* HfTiZr2Ta4Ge4 [P4mm], -2% uniaxial strain along [100]: r²SCAN volume 18.1 Å³/atom
* Bi3SbS2Te4 [R3m], -3.6% biaxial strain in the (0001) plane: HSE06+D3 lattice constant a 4.056 Å, lattice constant c 62.82 Å, density 7.365 g/cm³, mean distance to the nearest neighbour 2.923 Å, shortest distance from Te to its first shell of neighbours 2.974 Å, longest distance from Te to its first shell of neighbours 3.215 Å
* Zn8S3O2SeTe2 [Pmm2]: SevenNet-l3i5 (machine-learned potential) bulk modulus 67 GPa
* HfTi2Si3 [C2/c]: PET-OMat-S (machine-learned potential) shear modulus (Hill average) 87.52 GPa, Young's modulus (Hill average) 219.2 GPa, energy relative to the C2 order -0.648 meV/atom, Poisson's ratio (Hill average) 0.253, longitudinal speed of sound in a polycrystal 6.481 km/s, transverse speed of sound in a polycrystal 3.729 km/s
* U2CoPtGa [Pmc2_1]: r²SCAN theoretical band gap 0.00 eV
* MgZnAl4Se8 [R3m]: r²SCAN electron effective mass 0.16 m_e
* BeHg3S4 [P-43m]: r²SCAN theoretical band gap 0.72 eV
* In5GaP4Sb2 [Pmm2]: PBEsol+D3(BJ) (remark: doubtful: it includes the strain energy of another functional's geometry) formation energy -0.07 eV/atom
* LiLu2NbO6 [P21/c]: MACE-MPA-0 (machine-learned potential) formation energy -3.23 eV/atom
* K2ScInO4 [P-6m2], +2% biaxial strain in the (0001) plane, other dimensions held: PET-OMat-S (machine-learned potential) energy relative to the unstrained cell 8.767 meV/atom, mean in-plane stress, positive in tension 4.625 GPa
* Sr2HfIrO6 [C2/m]: r2SCAN+D3(BJ) volume 12.8 Å³/atom
* Bi2Se [P-3m1], +1.5% shear strain between [11-20] and [1-100]: HSE03 theoretical band gap 0.00 eV
* V5Mo2 [I4/mmm]: r2SCAN+rVV10 volume 13.8 Å³/atom
* Li4Ag3 [I4/mmm], on the lattice of Mg4Ag3: r²SCAN mean distance to the nearest neighbour 2.808 Å, mean distance from the Li site to its first shell of neighbours 3.036 Å
* CuAl2-type iron digermanide: PET-OMat-S (machine-learned potential) volume 14.6 Å³/atom
* YPd4Cu2In [R-3m]: GGA-PBEsol formation energy -0.47 eV/atom
* AuBF5 [P4/n]: r2SCAN+D3(BJ) (remark: doubtful: differences from other cells or methods may come from unequal k-meshes, smearings or other settings) density of states within about 0.4 eV of the Fermi level 0.129 states/eV per atom
* Ta2W3Mo2 [R-3m]: GGA-PBEsol formation energy -0.13 eV/atom
* SnGeSeTe [Pmmm], at 1 GPa: r²SCAN volume 26.7 Å³/atom
* Hf3TiO8 [I-42m]: HSE (remark: doubtful: the cell is unstable against strain in DFT) elastic constant C11 401.9 GPa, elastic constant C12 206.7 GPa, elastic constant C13 98.73 GPa, elastic constant C33 329.6 GPa, elastic constant C44 5.05 GPa
* ZrNiAs [Cmcm]: SCAN+rVV10 volume 16.6 Å³/atom
* Al4As3Sb [I212121]: MACE-MPA-0+D3(BJ) (machine-learned potential) volume 24.0 Å³/atom
* AgCuFe2O4 [P-6m2]: SCAN+rVV10 theoretical band gap 0.48 eV
* MgPd4Ag4 [I4/mmm]: r²SCAN lattice constant a 8.407 Å, lattice constant c 4.091 Å, density 10.12 g/cm³, mean distance to the nearest neighbour 2.796 Å, shortest distance from Ag to its first shell of neighbours 2.795 Å, longest distance from Ag to its first shell of neighbours 2.855 Å